First-principles data

r2SCAN ΔSCF on r2SCAN+rVV10 geometries predicts that a surface Si atom (bonded to 3 Si, and to O of the adsorbate; 0.4 Å below the adsorbate-free surface's top heavy atom) beside intact adsorbed Cr(CO)6 on bare (100)-oriented silicon surface with asymmetric dimers in a primitive (2×2) pattern (coverage = 0.85/nm2) (remark: its lab check passed, but had no case like this; less sure, as electrons probably drifted into a level that the hole pulls down) has a core-level Si 2p3/2 binding energy (from the vacuum level of the adsorbate-free surface, calibrated to one measured line) of 105.31 eV, a core-level Si 2p3/2 binding-energy shift (relative to the substrate's own line) of 1.07 eV and a final-state (screening) part of the Si 2p3/2 shift (relative to the substrate's own line) of 0.07 eV.
HSE06 ΔSCF on r2SCAN+rVV10 geometries predicts that a Si atom (in SiH3; bonded to 3 H, and to O of the surface) of reacted SiH4 (split into SiH3 (on O) and H (on Zr)) on clean m-ZrO2(-111) (coverage = 0.75/nm2) (remark: its lab check passed, but had no case like this; other products may be lower) has a core-level Si 2p3/2 binding energy (from the vacuum level of the adsorbate-free surface, calibrated to one measured line) of 105.76 eV.
PBEsol ΔSCF on r2SCAN+rVV10 geometries predicts that a Si atom (bonded to 3 H and N; Si-N 1.75 Å) of intact adsorbed trisilylamine on Mo(110)-(2×1)-O (θ = 1/2, 3-fold hollow sites) (coverage = 0.89/nm2) (remark: its lab check passed, but had no case like this; at best metastable, as a reacted form is lower) has a core-level Si 2p3/2 binding energy (from the Fermi level, calibrated to one measured line) of 101.14 eV.
RPBE ΔSCF on r2SCAN+rVV10 geometries predicts that a Si atom (in SiH; bonded to H, and to 3 W of the surface; one of 2 alike) of reacted Si2H6 (split into 2 × SiH3 (on W)) on adsorbate-free W (110) facet (coverage = 0.88/nm2) (remark: its lab check passed, but had no case like this; other products may be lower) has a core-level Si 2p3/2 binding energy (from the Fermi level, calibrated to one measured line) of 99.81 eV.
r2SCAN ΔSCF on r2SCAN+rVV10 geometries predicts that a Si atom (bonded to 4 F, and to 2 O of the surface) of intact adsorbed SiF4 on hydroxylated monoclinic HfO2(-111) surface (2.3 terminal OH/nm², 2.3 bridging OH/nm²) (coverage = 0.76/nm2) (remark: its lab check passed, but had no case like this) has a core-level Si 2p3/2 binding energy (from the vacuum level of the adsorbate-free surface, calibrated to one measured line) of 108.45 eV.
HSE06 ΔSCF on r2SCAN+rVV10 geometries gives a surface Si atom (bonded to 3 N; 0.1 Å below the surface's top heavy atom; one of 3 alike) of bare β-Si3N4(10-10) (remark: its lab check passed, but had no case like this) a core-level Si 2p3/2 binding energy (from the vacuum level, calibrated to one measured line) of 108.44 eV and a core-level Si 2p3/2 binding-energy shift (relative to the substrate's own line) of 1.01 eV.
RPBE ΔSCF on r2SCAN+rVV10 geometries gives a surface Si atom (bonded to 4 Ni and Si, and to O of the adsorbate; 0.1 Å above the adsorbate-free surface's top heavy atom) beside intact adsorbed HCOOH on clean (010) face of orthorhombic NiSi (Pnma, shortest axis b) (coverage = 0.89/nm2) (remark: its lab check passed, but had no case like this; the thin slab distorts; the surface is metastable, as it has a lower form) a core-level Si 2p3/2 binding energy (from the Fermi level, calibrated to one measured line) of 99.94 eV and a core-level Si 2p3/2 binding-energy shift (relative to the substrate's own line) of 0.26 eV.
RPBE ΔSCF on r2SCAN+rVV10 geometries gives a Si atom (bonded to 3 Cl, and to N of the surface) of intact adsorbed Si2Cl6 on bare (100) face of TiN (coverage = 0.86/nm2) (remark: its lab check passed, but had no case like this; partly dissociated, with a bond stretched by over 18%) a core-level Si 2p3/2 binding energy (from the Fermi level, calibrated to one measured line) of 100.84 eV.
RPBE ΔSCF on r2SCAN+rVV10 geometries predicts that a surface Si atom (bonded to H, 3 Co and 2 Si; level with the adsorbate-free surface's top heavy atom) beside reacted trisilylamine (split into H7NSi3 (on Co and Si), H (on Co) and H (on Co and Si)) on adsorbate-free CoSi2(111) cut to expose an intact Si-Co-Si sandwich layer (coverage = 0.91/nm2) (remark: its lab check passed, but had no case like this; other products may be lower) has a core-level Si 2p3/2 binding energy (from the Fermi level, calibrated to one measured line) of 99.28 eV and a core-level Si 2p3/2 binding-energy shift (relative to the substrate's own line) of -0.21 eV.
HSE06 ΔSCF on r2SCAN+rVV10 geometries predicts that a Si atom (in Cl2HOSi; bonded to O and 2 Cl, and to O of the surface) of the adsorbed product of the step O-SiCl3* + H2O → O-SiCl2(OH)* + HCl (earlier: SiCl4 binds at O-H and loses Cl as HCl) on amorphous SiO2 surface at a coverage of 4.1 OH per nm² (coverage = 0.69/nm2) (remark: its lab check passed, but had no case like this; one small patch, and a learned potential made the glass; the surface is metastable, as it has a lower form; the product may have lower forms) has a core-level Si 2p3/2 binding energy (from the vacuum level of the adsorbate-free surface, calibrated to one measured line) of 109.16 eV and a core-level Si 2p3/2 binding-energy shift (relative to the substrate's own line) of 0.25 eV.
PBEsol ΔSCF on r2SCAN+rVV10 geometries predicts that a Si atom (in H2ISi; bonded to 2 H and I, and to Ge of the surface) of reacted SiH2I2 (split into H2ISi (on Ge and Si) and I (on Si)) on bare Si0.5Ge0.5(100) in the p(2×2) buckled-dimer reconstruction (coverage = 0.82/nm2) (remark: its lab check passed, but had no case like this; one random arrangement of the alloy; other products may be lower; less sure, as electrons probably drifted into a level that the hole pulls down) has a core-level Si 2p3/2 binding energy (from the vacuum level of the adsorbate-free surface, calibrated to one measured line) of 105.74 eV and a core-level Si 2p3/2 binding-energy shift (relative to the substrate's own line) of 1.45 eV.
HSE06 ΔSCF on r2SCAN+rVV10 geometries gives a Si atom (bonded to 2 N and 2 C) of intact adsorbed SiMe2(NMe2)2 on amorphous InGaZnO4 surface at a coverage of 6.9 OH per nm² (coverage = 0.86/nm2) (remark: its lab check passed, but had no case like this; one small patch, and a learned potential made the glass; the surface is metastable, as it has a lower form; a bond of the surface opens) a core-level Si 2p3/2 binding energy (from the vacuum level of the adsorbate-free surface, calibrated to one measured line) of 106.14 eV.
r2SCAN ΔSCF on r2SCAN+rVV10 geometries gives a Si atom (in C3H9Si; bonded to 3 C, and to Ir of the surface) of reacted SiMe3Cl (split into C3H9Si (on Ir) and Cl (on Ir)) on bare Ir(111) (coverage 0.98 per nm²) (remark: its lab check passed, but had no case like this; other products may be lower) a core-level Si 2p3/2 binding energy (from the Fermi level, calibrated to one measured line) of 98.84 eV.
PBEsol ΔSCF on r2SCAN+rVV10 geometries predicts that a surface Si atom (bonded to 3 Si and 4 Ti, and to N of the adsorbate; level with the adsorbate-free surface's top heavy atom) beside intact adsorbed benzotriazole on bare C54-TiSi2(001) (coverage 0.64 per nm²) (remark: its lab check passed, but had no case like this; the thin slab distorts; the surface is metastable, as it has a lower form) has a core-level Si 2p3/2 binding energy (from the Fermi level, calibrated to one measured line) of 99.71 eV and a core-level Si 2p3/2 binding-energy shift (relative to the substrate's own line) of 0.55 eV.
r2SCAN ΔSCF on r2SCAN+rVV10 geometries predicts that a Si atom (in C3H9Si; bonded to 3 C, and to 2 Cu of the surface) of the adsorbed product of the step SiMe3(NMe2) → SiMe3* + NMe2* on adsorbate-free Cu (111) facet (coverage = 1.14/nm2) (remark: its lab check passed, but had no case like this; the product may have lower forms) has a core-level Si 2p3/2 binding energy (from the Fermi level, calibrated to one measured line) of 99.53 eV.
PBEsol ΔSCF on r2SCAN+rVV10 geometries predicts that a Si atom (bonded to 3 H and Si; one of 2 alike) of gaseous trisilane (Si3H8) (single molecule in vacuum) has a core-level Si 2p3/2 binding energy (from the vacuum level, calibrated to one measured line) of 106.48 eV and a core-level Si 2p3/2 binding-energy shift (relative to Si bonded to 4 H in gaseous SiH4) of -0.62 eV.